| Crystal | Symmetry | Method | Remark | Formation energy referenced to the Pm-3m phases of CoAl and NiAl [meV per atom] |
|---|---|---|---|---|
| Al2 Co1 Ni1 | P4/mmm | DFT-PBE | doubtful: it includes the strain energy of another functional's geometry | 17.28 |
| Al4 Co3 Ni1 | Im-3m | DFT (LDA) | doubtful | 16.21 |